DFT results

Within r²SCAN, CsAlSe2 (cesium aluminum selenide) (C2/c) is found to have a formation energy of -1.40 eV per atom.
Within HSE, NbPt3Al2 (P4/mmm) (remark: doubtful: it includes the strain energy of another functional's geometry) is found to have a formation energy of -1.01 eV per atom.
Within r²SCAN, TiCoNi2Si2 (P21/m) is found to have a formation energy of -0.62 eV per atom.
Within PET-OMat-S (machine-learned potential), intermetallic RuPd7Pt (Imm2) is found to have a formation energy of 0.04 eV per atom.
Within LDA, ordered Sc2Sn0.25Ge0.75Se (R-3m) (remark: doubtful: it includes the strain energy of another functional's geometry) is found to have a formation energy of -1.33 eV per atom.
Within vdW-DF3-opt2, Y3PdIn2Al3 (P-62m) (remark: doubtful: it includes the strain energy of another functional's geometry) is found to have a formation energy of -0.67 eV per atom.
Within LDA, Br4ClCs2GeI (I4mm) (remark: doubtful: it includes the strain energy of another functional's geometry) is found to have a formation energy of -1.40 eV per atom.
Cu2GeHgTe4 (Pmn21) was studied in PET-OMAD-S+D3(BJ) (machine-learned potential), where its formation energy equals 0.02 eV per atom.
Within TM, intermetallic SrCaAg (C2/m) (remark: doubtful: it includes the strain energy of another functional's geometry) is found to have a formation energy of -0.12 eV per atom.
intermetallic VNi3 (Pmmn) was studied in r²SCAN, where its formation energy equals -0.22 eV per atom.
Within HSE, ordered Hf2Ge0.5Si0.5 (P4/mcc) (remark: doubtful: it includes the strain energy of another functional's geometry) is found to have a formation energy of -0.78 eV per atom.
Within optPBE-vdW, Br5Cs2FRe (I4mm) (remark: not the ground state; doubtful: it includes the strain energy of another functional's geometry) is found to have a formation energy of -1.54 eV per atom.
Within r²SCAN, ordered In2.5Ga0.5NAs2 (Cm) is found to have a formation energy of -0.08 eV per atom.
Within SevenNet-l3i5 (machine-learned potential), ordered InTe0.4Se0.4S0.2 (R3m) is found to have a formation energy of -0.37 eV per atom.
ordered CaIrGa0.5Al0.5 (C2/c) was studied in BLYP (remark: doubtful: it includes the strain energy of another functional's geometry), where its formation energy equals -0.77 eV per atom.
Within r²SCAN, intermetallic Nb2CoNi3 (P63/mmc) (remark: doubtful) is found to have a formation energy of -0.15 eV per atom.
Within MACE-MPA-0 (machine-learned potential), intermetallic Cu3Pt2Ag4 (Fmm2) is found to have a formation energy of 0.02 eV per atom.
MgYRh4Sb2 (magnesium yttrium rhodium antimonide) (R-3m) was studied in HSE (remark: doubtful: it includes the strain energy of another functional's geometry), where its formation energy equals -0.87 eV per atom.
Within r²SCAN, Ba4SrCa2 (R-3m) is found to have a formation energy of 0.01 eV per atom.
Within r²SCAN+SOC, Pt6Pd2Cu (P-6m2) is found to have a formation energy of -0.01 eV per atom.
Within rVV10, ClFH8N2 (F-43m) is found to have a formation energy of -0.76 eV per atom.
GeNi3Pd2Si3 (Amm2) was studied in HSE (remark: doubtful: it includes the strain energy of another functional's geometry), where its formation energy equals -0.44 eV per atom.
Within PET-OMat-S (machine-learned potential), LaCoGe2 (Cmcm) is found to have a formation energy of -0.68 eV per atom.
Pt6Al7InSi (platinum aluminum indium silicide) (P1) was studied in GGA-PBEsol, where its formation energy equals -0.86 eV per atom.